Simulation summary

At the r²SCAN on HSE06 geometries level, the N$_{O}$–Y$_{Hf}$ pair in monoclinic hafnium dioxide (P2$_1$/c) (charge +3, spin 1/2, on the O site with 3 Hf at a mean 2.08 Å, about C1 symmetry, nucleus: Hf with 7 O at 2.02 to 2.26 Å and 1 N at 2.58 Å, 2.58 Å from the atom with the most spin) (remark: the isotropic part lacks core polarization) shows a ¹⁷⁷Hf Fermi contact hyperfine interaction of 16.9 MHz and a ¹⁷⁷Hf dipolar HFC A$_{dip}$ (A∥ = A$_{iso}$ + 2A_dip) of 1.09 MHz.